Computed values

r²SCAN shifted to the HSE06 gap run on La7Ta3W4O30 (space group P-1) finished: refractive index at 589 nm (perpendicular to the ac plane) = 2.14, refractive index at 589 nm (at 13° from c) = 2.15, refractive index at 589 nm (along a) = 2.28
r²SCAN shifted to the HSE06 gap run on hexagonal La3AuGeS7 (space group P63, No. 173) finished: refractive index at 589 nm (across c) = 2.80, refractive index at 589 nm (along c) = 2.74
r²SCAN+rVV10 shifted to the HSE06 gap run on triclinic C20H39N5O7 (space group P1, No. 1) finished: refractive index at 589 nm (at 28° from c) = 1.58, refractive index at 589 nm (at 40° from a) = 1.61, refractive index at 589 nm (at 33° from b) = 1.67
r²SCAN+rVV10 shifted to the HSE06 gap run on C20H20N10NiO2S4 (space group P-1) finished: refractive index at 589 nm (at 28° from a) = 1.61, refractive index at 589 nm (at 36° from c) = 2.15, refractive index at 589 nm (at 60° from c) = 2.20